MoNiGe (space group P-6m2); DFT-HSE06; density of states within about 0.2 eV of the Fermi energy 0.770 states/eV per atom; ⟨v_F⟩ 3.316 10⁵ m/s; arithmetic mean of the Voigt and Reuss shear moduli 77.67 GPa; E_Hill 209.4 GPa; second-order elastic constant C11 327.9 GPa; second-order elastic constant C12 233.8 GPa
Ag2Zr2Zn (space group I4/mmm); DFT-r2SCAN; density of states within about 0.2 eV of the Fermi energy 0.859 states/eV per atom; direction-averaged ω_p 4.515 eV; ω_p (basal plane) 4.724 eV; bare c-axis plasma frequency ω_p,c 4.065 eV; directionally averaged resistivity–mean free path product 11.42 10⁻¹⁶ Ω m²; ρλ figure of merit for basal-plane transport 10.38 10⁻¹⁶ Ω m²
Ti5Au (space group Cmmm); r²SCAN+SOC; density of states within about 0.2 eV of the Fermi energy 1.344 states/eV per atom
HfZrNi4B4 (space group Cmmm), +1.2% [001]/[010] shear strain; optB88-vdW; density of states within about 0.2 eV of the Fermi energy 0.552 states/eV per atom